Computed values

When LiK2Sb [Cmcm, orthorhombic] is calculated with r2SCAN meta-GGA, the lattice constant a is 10.54 angstrom, the b-axis lattice constant is 8.638 angstrom and the c-axis lattice parameter is 6.265 angstrom.